DFT results

According to r2SCAN+rVV10, BH₃ on trimethylsilylated α-cristobalite SiO₂(101) (2.4 OSiMe3 and 2.4 OH per nm²) (non-dissociative adsorption, θ = 0.61 nm⁻²) (remark: not checked against measurements; distant slab atoms move, so it may depend on the cell's size; one of several forms of this termination; at best metastable, as a reacted form is lower in r2SCAN+rVV10) has an adsorption energy referenced to half a gas-phase B₂H₆ molecule of 0.26 eV.
At the RPBE//r2SCAN+rVV10 level, the reaction InCH3(g) → InCH3* (adsorption of a growth species) on clean GaP(001)-2×4 with mixed dimers (2.36 nm² surface cell) (remark: not checked against measurements; a bond of the slab itself opens) shows an adsorption energy (negative if bound) of -0.92 eV.